DFT results

In the lab, undoped AlN (zincblende, F-43m) shows a band gap of 5.4 eV (298 K). Calculations on a neutral aluminum monovacancy in zinc-blende aluminum nitride (32-atom cell) with hybrid DFT (HSE06) yield a calculated maximum gap around the Fermi energy of 2.213 eV, a calculated gap between the highest occupied and lowest unoccupied levels of 1.357 eV, a cell spin magnetic moment of 3 Bohr magnetons and a largest atomic spin magnetic moment of 0.471 Bohr magnetons.

With DFT-PBE, we obtain for the (0 1 0) face of monoclinic Pb6SSe5 (space group C2/m) (6.6 Å film) a surface energy per unit area of 0.5 J m-2.

Calculations on AlIn2GaTeSe3 (space group Cm) with HSEsol yield a calculated electronic band gap of 1.3 eV.

With GLLB-SC, we obtain for the (0 1 0) face of monoclinic Zn3STe2 (space group Cm) (12.6 Å film) a calculated smallest direct gap of 2.420 eV.

Calculations on monoclinic Cd5HgS3Te2Se (space group Pm) with mBJ yield a calculated electronic band gap of 1.2 eV.

Calculations on rhombohedral InGaSbP (space group R3m) with PET-MAD-S 1.6 (machine-learned potential) yield an average volume per atom of 27 Å3/atom.

With DFT-PBE, we obtain for monoclinic In6AsSb5 (space group Cm) a ΔH_f of -0.1 eV per atom.

In experiments on SnO2 (P42/mnm), the band gap is 3.5 eV (n-type electrode). Calculations on a neutral oxygen monovacancy in rutile tin dioxide (24-atom cell) with DFT-PBE yield a calculated maximum gap around the Fermi energy of 1.110 eV and a calculated gap between the highest occupied and lowest unoccupied levels of 1.110 eV.